With HISS, we obtain for Mo_{Ta} (site 2 of 2) in IrTa (space group Pmma, no. 51) (substitution level 1/12) a near-Fermi-level density of states (DOS, window half-width ≈ 0.4 eV) of 0.543 states/eV per atom.
Calculations on YAuBi2 (space group C2/m) with HSEsol yield a near-Fermi-level density of states (DOS, window half-width ≈ 0.4 eV) of 0.336 states/eV per atom.